Simulation summary

crystal	symmetry	method	avg. NN distance at the Ni site (6 neighbors) [Å]
NiGeF4	C2/c	DFT (PBEsol)	2.008
WNiPb2O6	C2/m	DFT (r2SCAN)	2.073
Al4Pt2Ni	C2/m	DFT (PBEsol)	2.470
ordered Ni3Te0.5Se3.5	Cm	r2SCAN+rVV10	2.386
Ni2PSb2Cl	P2_1	DFT (r2SCAN)	2.505
BiNi2SbAs2	P2_1	DFT (r2SCAN)	2.519